DFT results

According to GGA-PBEsol, the band of the Ge-Cl stretch of Cl bonded to Ge (one mode per cell) at the reacting site after the step SiH2Cl2(g) → SiH2Cl* + Cl* (at neighbouring atoms of two dimers in one row (bare Ge and bare Ge)) on otherwise hydrogen-saturated 2×1 silicon (001) surface (A_cell = 2.4 nm²) (remark: the product may have lower forms) has a harmonic vibrational wavenumber ν̃ of 375 cm^-1.